The (001) facet of Pd4Sb (C2/m, monoclinic) (sites: 1) was studied in RPA, on RPBE's structures, where its H adsorption energy (RPA) equals -0.46 eV, its S adsorption energy (RPA) equals -0.64 eV and its ΔΔE_ads(H − S) at the RPA level equals 0.18 eV.
The (111) surface of L12 NiPt3 (Pm-3m) was studied in RPA, on RPBE's structures, where its H adsorption energy (RPA) equals -0.42 eV.
The (111) surface of L12 MnPt3 (Pm-3m) was studied in RPA, on RPBE's structures, where its H adsorption energy (RPA) equals -0.54 eV.
The (10-14) surface of ScHfN2 (R-3m) (sites: 1) was studied in RPA, on RPBE's structures, where its H adsorption energy (RPA) equals -0.18 eV.
Within the study of adsorption in the RPA (on RPBE's orbitals and r2SCAN+rVV10's structures), the (010) facet of FeRbSe2 (C2/c, monoclinic) (sites: 1) is found to have a H adsorption energy (RPA) of 0.73 eV.
Within RPA, on RPBE's structures, the (001) surface of Ta3AuC2Sb (P21/m) (sites: 1) is found to have a H adsorption energy (RPA) of 0.48 eV.
Within the study of adsorption in the RPA (on RPBE's orbitals and r2SCAN's structures), the (100) facet of ScAsTe (P213, cubic) (sites: 1) is found to have a H adsorption energy (RPA) of 0.60 eV, a RPA adsorption energy of CO of -0.52 eV and an atomic hydrogen adsorption energy minus CO adsorption energy within the random-phase approximation (RPA) of 1.12 eV.
The (0001) facet of CuIr (R-3m, rhombohedral) (sites: 1) was studied in RPA, on RPBE's structures, where its H adsorption energy (RPA) equals -0.42 eV, its RPA adsorption energy of CO equals -0.68 eV and its atomic hydrogen adsorption energy minus CO adsorption energy within the random-phase approximation (RPA) equals 0.26 eV.